{"compound": "AsFe4GaIr2", "space_group": "P-4m2, #115", "method": "DFT (PBE)", "net magnetic moment μ [Bohr magnetons per atom]": 1.28}
{"compound": "Cr3Li4MoO8", "space_group": "C2, #5", "method": "HSE06 hybrid DFT", "net magnetic moment μ [Bohr magnetons per atom]": 0.00}
{"compound": "Cl6TaTl", "space_group": "P-31c, #163", "method": "DFT (PBE)", "net magnetic moment μ [Bohr magnetons per atom]": 0.00}
{"compound": "V2OBr2", "space_group": "I4/mmm", "method": "r2SCAN+U+rVV10", "net magnetic moment μ [Bohr magnetons per atom]": 0.00}
{"compound": "AgCl6CuRb2", "space_group": "I4/mmm, #139", "method": "HSEsol", "net magnetic moment μ [Bohr magnetons per atom]": 0.00}
{"compound": "CdCe2Sb4", "space_group": "P-4m2, #115", "method": "r2SCAN meta-GGA", "net magnetic moment μ [Bohr magnetons per atom]": 0.00}
{"compound": "rock-salt NdTe", "method": "r2SCAN meta-GGA", "remark": "4f moments left out", "net magnetic moment μ [Bohr magnetons per atom]": 0.00}
{"compound": "AuLa2Tl", "space_group": "Pmma, #51", "method": "r2SCAN meta-GGA", "net magnetic moment μ [Bohr magnetons per atom]": 0.00}
{"compound": "B2 ScZn", "space_group": "Pm-3m", "method": "DFT (PBE)", "net magnetic moment μ [Bohr magnetons per atom]": 0.00}
{"compound": "Sr3BiO3Br3", "space_group": "R3m", "method": "HSEsol", "net magnetic moment μ [Bohr magnetons per atom]": 0.00}
{"compound": "YZrO2N", "space_group": "P63cm", "method": "r2SCAN meta-GGA", "net magnetic moment μ [Bohr magnetons per atom]": 0.00}
{"compound": "Sr2SiSe4", "space_group": "P21/m", "method": "DFT (PBE)", "net magnetic moment μ [Bohr magnetons per atom]": 0.00}
{"compound": "ordered Na2.5Li1.5TiS4", "space_group": "C2/c, #15", "method": "r2SCANh", "net magnetic moment μ [Bohr magnetons per atom]": 0.00}
{"compound": "CoH3Zr", "space_group": "Cmcm, #63", "method": "r2SCAN meta-GGA", "net magnetic moment μ [Bohr magnetons per atom]": 0.00}
{"compound": "RhTe", "space_group": "P-3m1, #164", "method": "r2SCAN+D4", "net magnetic moment μ [Bohr magnetons per atom]": 0.00}
{"compound": "LaFeAs2", "space_group": "P21/m", "method": "r2SCAN meta-GGA", "remark": "the magnetic order is undecided", "net magnetic moment μ [Bohr magnetons per atom]": 0.76}